Computed values

crystal	system	theory	remark	effective coordination number of Er	maximum deviation of erbium from its ideal crystallographic position [Å]	maximum deviation of oxygen from its ideal crystallographic position [Å]	⟨H–X⟩ bond length [Å]	length of the shortest bond to any hydrogen atom [Å]	effective coordination number of H
rutile TiO2 with 1 Er for Ti and 1 interstitial H in 16 formula units	lowest arrangement found, stress-free, space group P1	r²SCAN+rVV10	not checked against measurements; the rutile cell can't hold a distortion that may lower it	6	0.05	0.28	0.980	0.980	1